First-principles data

SiGe (F-43m), recoiling Si atom, bonded to 4 Ge, 144-atom cell at 0 K, kicked along [-1 -0.72 0.65], 11° from pointing at a bonded neighbour, on a line that passes 0.5 Å from the Ge atom 2.4 Å ahead, one trajectory after a recoil of 20.6 eV / PBEsol on r²SCAN geometries (remark: not checked against measurements) / excess energy of the relaxed damaged cell over the undamaged cell 5.42 eV